formula, system, functional, remark, quadrupole coupling C_Q of ¹⁷O [MHz]
InGaZnO4 in the amorphous phase, "O atom (bonded to 2 In and 1 Ga; 3.04 Å from the defect) at interstitial H (charge +1; as a hydroxyl; nearest metals In at 2.6 Å, Ga at 2.7 Å, Zn at 2.7 Å, Zn at 2.8 Å and Ga at 3.0 Å)", LAK on r2SCAN geometries, "such values missed their lab check; a learned potential made the glass; the sign means little, as η is near 1", -3.52